Calculated properties

| formula | space group | system | theory | result |
|---|---|---|---|---|
| AgCuAl2 | P2/m | -2.4% biaxial strain in the (001) plane | PBE | V/N 15.3 Å³/atom |
| B2NP | P-6m2, No. 187 | - | rev-vdW-DF2 | K0 91 GPa |
| ordered Li2Sn0.5Si0.5P2 | Amm2, No. 38 | - | PBE | V/N 18.7 Å³/atom |
| ordered TaReSe0.5Te3.5 | P3m1, No. 156 | - | r2SCAN+rVV10 | V/N 25.9 Å³/atom |